## TiCr2 (space group Fd-3m, #227), +2.4% [111] uniaxial strain, lateral dimensions fixed
MGGAC results
remark: doubtful: the k-mesh, or the interpolation on it, may be too coarse
density of electronic states g(E) within roughly 0.2 eV on either side of the Fermi level: 0.487 states/eV per atom

## NiCo2Cu2Al (space group Imm2)
HSEsol results
density of electronic states g(E) within roughly 0.2 eV on either side of the Fermi level: 0.358 states/eV per atom
spin polarisation in the vicinity of the Fermi level: -18.48 %
largest single-site spin moment (m_max): 2.149 Bohr magnetons

## IrCo5 (space group P-62m, #189), +2.4% [1-100]/[0001] shear strain
vdW-DF-C09 results
density of electronic states g(E) within roughly 0.2 eV on either side of the Fermi level: 1.345 states/eV per atom
spin polarisation in the vicinity of the Fermi level: 2.23 %
largest single-site spin moment (m_max): 1.589 Bohr magnetons

## InGa3N3Sb (space group Cm), +2.4% biaxial strain in the (001) plane, other dimensions held
PBEsol results
remark: doubtful
density of electronic states g(E) within roughly 0.2 eV on either side of the Fermi level: 0.150 states/eV per atom
total energy per atom referenced to zero strain: 8.042 meV per atom

## ZrTiSe4 (space group P2/m)
rVV10 results
density of electronic states g(E) within roughly 0.2 eV on either side of the Fermi level: 0.215 states/eV per atom

## Ru2Nb2C3 (space group C2/m)
LDA (VWN) results
density of electronic states g(E) within roughly 0.2 eV on either side of the Fermi level: 0.378 states/eV per atom

## Mo2Si (space group I4/mcm, #140)
PBEsol results
density of electronic states g(E) within roughly 0.2 eV on either side of the Fermi level: 0.752 states/eV per atom

## Hf4Pt3Au (space group Pm, #6)
r2SCAN+rVV10 results
density of electronic states g(E) within roughly 0.2 eV on either side of the Fermi level: 0.438 states/eV per atom

## TaVCo2 (space group P21/m, #11)
PBEsol results
density of electronic states g(E) within roughly 0.2 eV on either side of the Fermi level: 0.759 states/eV per atom

## Zr2BiAs (space group R-3m)
HSE06 results
density of electronic states g(E) within roughly 0.2 eV on either side of the Fermi level: 0.353 states/eV per atom
average band velocity magnitude at E_F: 4.630 10⁵ m/s
G_VRH: 52.48 GPa
E_VRH: 134.8 GPa
C11: 162.8 GPa
C12: 62.05 GPa

## Pt5Au (space group P-62m, #189)
optB88-vdW results
density of electronic states g(E) within roughly 0.2 eV on either side of the Fermi level: 1.823 states/eV per atom

## KLaNbTiO6 (space group F-43m, #216)
HSE06 results
density of electronic states g(E) within roughly 0.2 eV on either side of the Fermi level: 0.180 states/eV per atom

## niobium gallium carbide MAX phase (space group P63/mmc, #194), ε_[0001] = -1%, uniaxial
r2SCAN+SOC results
density of electronic states g(E) within roughly 0.2 eV on either side of the Fermi level: 0.427 states/eV per atom
total energy per atom referenced to zero strain: 0.914 meV per atom
stress along the uniaxial loading direction (positive for tension): -1.970 GPa

## Sn4CSi3 (space group Amm2, #38), -0.5% equibiaxial strain in (001)
PBEsol results
density of electronic states g(E) within roughly 0.2 eV on either side of the Fermi level: 0.108 states/eV per atom
total energy per atom referenced to zero strain: 0.405 meV per atom
average in-plane stress (tensile positive): -0.523 GPa

## SrHg4Ge3 (space group P4/mmm)
r2SCAN results
density of electronic states g(E) within roughly 0.2 eV on either side of the Fermi level: 0.246 states/eV per atom
G_VRH: 8.90 GPa
E_VRH: 25.24 GPa
C11: 57.50 GPa
C12: 54.54 GPa
C13: 42.39 GPa

## HgSiSe (space group P3m1), at 3 GPa
PBEsol results
density of electronic states g(E) within roughly 0.2 eV on either side of the Fermi level: 0.304 states/eV per atom
average band velocity magnitude at E_F: 8.709 10⁵ m/s

## Ag2Zn5Al (space group I4/mmm, #139), initial structure: I4mm
r2SCAN results
density of electronic states g(E) within roughly 0.2 eV on either side of the Fermi level: 0.300 states/eV per atom
relative energy E_rel (reference: I4/mmm structure): 0.00 meV per atom

## AgCu4PtSn2 (space group Pmm2, #25)
PBEsol results
density of electronic states g(E) within roughly 0.2 eV on either side of the Fermi level: 0.303 states/eV per atom

## Mo2IrAg2Pt3 (space group Pmm2, #25), ε_[001] = -2%, uniaxial
MS0 results
density of electronic states g(E) within roughly 0.2 eV on either side of the Fermi level: 0.887 states/eV per atom

## TiSe2 (titanium diselenide) (space group P63mc, #186), under biaxial strain of +1.6% in the (0001) plane, other dimensions fixed
rev-vdW-DF2 results
remark: doubtful: the average over energy may be far from the value at the Fermi level itself, and can even change the other way
density of electronic states g(E) within roughly 0.2 eV on either side of the Fermi level: 0.351 states/eV per atom

## V2MoTe6 (space group C2/m, #12), ε_[100] = +1.5%, uniaxial
r2SCAN+D3(BJ) results
density of electronic states g(E) within roughly 0.2 eV on either side of the Fermi level: 0.347 states/eV per atom

## MnSn2 (manganese distannide) (space group I4/mcm, #140), +2.4% equibiaxial strain in (110)
mBEEF results
density of electronic states g(E) within roughly 0.2 eV on either side of the Fermi level: 0.633 states/eV per atom
spin polarisation in the vicinity of the Fermi level: -35.65 %
largest single-site spin moment (m_max): 3.791 Bohr magnetons
experimental value: unstrained MnSn2 (CuAl2 (C16) type, I4/mcm): ordered moment = 2.36 μB (for Mn, 77 K, neutron diffraction)

## Fe3Co4Ga (space group P4/mmm, #123)
r2SCAN results
density of electronic states g(E) within roughly 0.2 eV on either side of the Fermi level: 0.180 states/eV per atom
spin polarisation in the vicinity of the Fermi level: 61.33 %
largest single-site spin moment (m_max): 3.039 Bohr magnetons

## In3Te4 (space group R-3m, #166), +1.6% [1-100] uniaxial strain, lateral dimensions fixed
r2SCAN+D3(BJ) results
density of electronic states g(E) within roughly 0.2 eV on either side of the Fermi level: 0.195 states/eV per atom
total energy per atom referenced to zero strain: 1.815 meV per atom
stress along the uniaxial loading direction (positive for tension): 1.133 GPa